First-principles data

According to DFT (r2SCAN), amorphous Fe85B10Co5 (remark: a learned potential made the glass) has a harmonic heat capacity at 100 K of 0.238 kJ/(kg K), a harmonic heat capacity at 150 K of 0.331 kJ/(kg K), a harmonic heat capacity at 200 K of 0.383 kJ/(kg K), a harmonic heat capacity at 250 K of 0.414 kJ/(kg K), a harmonic heat capacity at room temperature of 0.433 kJ/(kg K) and a harmonic heat capacity at 400 K of 0.454 kJ/(kg K).

According to r2SCAN+rVV10, glassy ZrO2–TiO2 (56 mol% ZrO2, 44 mol% TiO2) (remark: a learned potential made the glass) has a harmonic heat capacity at 500 K of 0.636 kJ/(kg K) and a harmonic heat capacity at 600 K of 0.659 kJ/(kg K).

At the r2SCAN+rVV10 level, glassy C6H18Si76 (2.363 g/cc) (remark: a learned potential made the glass; the alloy has partly unmixed) shows a harmonic heat capacity at 500 K of 0.925 kJ/(kg K) and a harmonic heat capacity at 600 K of 0.962 kJ/(kg K).

According to DFT (r2SCAN), melt-quenched amorphous Fe46Ni30P24 (at.%) (remark: a learned potential made the glass) has a harmonic heat capacity at 100 K of 0.253 kJ/(kg K), a harmonic heat capacity at 150 K of 0.346 kJ/(kg K), a harmonic heat capacity at 200 K of 0.397 kJ/(kg K), a harmonic heat capacity at 250 K of 0.427 kJ/(kg K), a harmonic heat capacity at room temperature of 0.444 kJ/(kg K) and a harmonic heat capacity at 400 K of 0.464 kJ/(kg K).

According to r2SCAN+rVV10, amorphous Ge36As16Te31Se17 (remark: a learned potential made the glass) has a harmonic heat capacity at 500 K of 0.269 kJ/(kg K) and a harmonic heat capacity at 600 K of 0.271 kJ/(kg K).

According to r2SCAN+rVV10, amorphous Hf85La15 oxide (remark: a learned potential made the glass) has a harmonic heat capacity at 100 K of 0.121 kJ/(kg K), a harmonic heat capacity at 150 K of 0.177 kJ/(kg K), a harmonic heat capacity at 200 K of 0.221 kJ/(kg K), a harmonic heat capacity at 250 K of 0.253 kJ/(kg K), a harmonic heat capacity at room temperature of 0.276 kJ/(kg K) and a harmonic heat capacity at 400 K of 0.306 kJ/(kg K).

At the DFT (r2SCAN) level, melt-quenched amorphous Co73Nb14Fe13 (at.%) (remark: a learned potential made the glass) shows a harmonic heat capacity at 500 K of 0.383 kJ/(kg K) and a harmonic heat capacity at 600 K of 0.386 kJ/(kg K).

At the r2SCAN+rVV10 level, glassy Ge22Si20Sb28Te30 (at.%) (remark: a learned potential made the glass) shows a harmonic heat capacity at 100 K of 0.183 kJ/(kg K), a harmonic heat capacity at 150 K of 0.215 kJ/(kg K), a harmonic heat capacity at 200 K of 0.233 kJ/(kg K), a harmonic heat capacity at 250 K of 0.243 kJ/(kg K), a harmonic heat capacity at room temperature of 0.249 kJ/(kg K) and a harmonic heat capacity at 400 K of 0.256 kJ/(kg K).

At the r2SCAN+rVV10 level, glassy HfO2–Ta2O5 (88.9 mol% HfO2, 11.1 mol% Ta2O5) (remark: a learned potential made the glass) shows a harmonic heat capacity at 100 K of 0.118 kJ/(kg K), a harmonic heat capacity at 150 K of 0.173 kJ/(kg K), a harmonic heat capacity at 200 K of 0.217 kJ/(kg K), a harmonic heat capacity at 250 K of 0.250 kJ/(kg K), a harmonic heat capacity at room temperature of 0.274 kJ/(kg K) and a harmonic heat capacity at 400 K of 0.305 kJ/(kg K).

At the r2SCAN+rVV10 level, amorphous Hf27.1Sc11.3Al2O29.7N29.7 (remark: a learned potential made the glass) shows a harmonic heat capacity at 100 K of 0.124 kJ/(kg K), a harmonic heat capacity at 150 K of 0.185 kJ/(kg K), a harmonic heat capacity at 200 K of 0.234 kJ/(kg K), a harmonic heat capacity at 250 K of 0.271 kJ/(kg K), a harmonic heat capacity at room temperature of 0.298 kJ/(kg K) and a harmonic heat capacity at 400 K of 0.333 kJ/(kg K).

According to r2SCAN+rVV10, glassy Ge14Te34Se30S22 (at.%) (remark: a learned potential made the glass) has a harmonic heat capacity at 500 K of 0.289 kJ/(kg K) and a harmonic heat capacity at 600 K of 0.291 kJ/(kg K).

At the DFT (r2SCAN) level, amorphous Fe75Co15B10 (remark: a learned potential made the glass; some cells are partly ordered) shows a harmonic heat capacity at 500 K of 0.463 kJ/(kg K) and a harmonic heat capacity at 600 K of 0.469 kJ/(kg K).